Formula & Space group & System & Theory & Remark & Substitution energy [eV] \\
\hline
GaMnGe & No. 129 & Zr-for-Mn substitution (ZrMn), 1 out of 8 & MACE-MPA-0 (machine-learned potential) & - & -0.07 \\
LaBS3 & No. 12 & Al-for-B substitution (AlB), 1 out of 8 & PET-OMAD-S (machine-learned potential) & - & -1.29 \\
tetragonal PdS & - & Mo-for-Pd substitution (MoPd) (site 3 of 3), 1 out of 16 & LDA & doubtful: it includes the strain energy of another functional's geometry & 1.97 \\
Ga2ZnSSe3 & No. 1 & Li-for-Zn substitution (LiZn), 1 out of 5 & GGA-PBEsol & - & 0.25 \\